Simulation summary

Compound	Symmetry	Case	Functional	Remark	Mean distance from the doped site to its 2 nearest neighbours [Å]	Change in volume per atom [%]
Sr₂RuFeO₆	Fm3̄m, No. 225	point defect N_O, 16.7% N substitution	GGA-PBE	not the ground state	1.781	-1.962
chromic anhydride	Ama2, No. 40	point defect P_O (site 3 of 3), biaxial ε∥ = -1.2% on (001), 16.7% P	rVV10	-	1.648	-18.24
Sc₂H₃F₃	R32, No. 155	point defect S_F, 1 in every 12 substituted	GGA-PBE	-	2.183	-9.836